{"formula": "Sr2Ni6Sn", "sg": "C2/m", "case": "under uniaxial strain of -1% in the [100] direction", "xc": "SevenNet-l3i5 (machine-learned potential)", "E_strained − E_unstrained [meV/atom]": 0.331, "axial stress under uniaxial loading (tensile positive) [GPa]": -0.642}
{"formula": "CrTi2NbN4", "sg": "I-4m2", "xc": "DFT-r2SCAN", "net spin moment [μB/atom]": 0.4}
{"formula": "nickel monogermanide (NiGe)", "sg": "P4/mmm", "case": "fixed NiSi cell", "xc": "DFT-PBEsol", "mean NN distance [Å]": 2.453, "average of the 12 shortest interatomic distances from the Ge site [Å]": 2.504}
{"formula": "CoPtNiSi3", "sg": "Pmm2", "case": "under uniaxial strain of -3.6% in the [100] direction", "xc": "DFT-r2SCAN", "near-Fermi-level density of states (DOS, window half-width ≈ 0.2 eV) [states/eV per atom]": 0.517, "E_strained − E_unstrained [meV/atom]": 1.401, "axial stress under uniaxial loading (tensile positive) [GPa]": -0.395}